DFT results

α-cristobalite SiO2(101) surface with 4.9 single silanol groups per nm², band of the Si-O stretch of O bonded to Mo and Si (mixed with the Mo-O stretch of O bonded to Mo and Si; motion of the slab's own bonds; one mode per cell) at the reacting site after the step O-H* + MoOCl4 → O-MoOCl3* + HCl, lateral cell size 1.6 nm² by DFT-PBEsol (remark: not checked against measurements; the product may have lower forms; rough, from few k-points) → IR intensity per cell summed over both in-plane directions 160 km/mol